First-principles data

Calculations on Fm-3m LiCl(100) on Pa-3 RuS2(100) with r²SCAN+rVV10 with HSE06 band edges yield a valence offset (film less substrate) of -2.59 eV and a conduction offset (film less substrate) of 3.56 eV.
With r²SCAN+rVV10 with HSE06 band edges, we obtain for Fm-3m Xe(100) on I-42d CuPN2(101) a valence offset (film less substrate) of -2.66 eV and a conduction offset (film less substrate) of 1.02 eV.